Calculated properties

formula; space group; theory; result
rhombohedral Pt₄Cu₃Au₁₂; R3, rhombohedral; r2SCAN; "density 18.01 g/cm³; energy above competing phases 51 meV/atom; cohesive energy 3.98 eV/atom; states at Fermi level 0.30 per eV per atom"
orthorhombic BiZnF₇; Pmma, orthorhombic; r²SCAN+rVV10; "density 4.91 g/cm³; energy above competing phases 31 meV/atom; cohesive energy 3.35 eV/atom"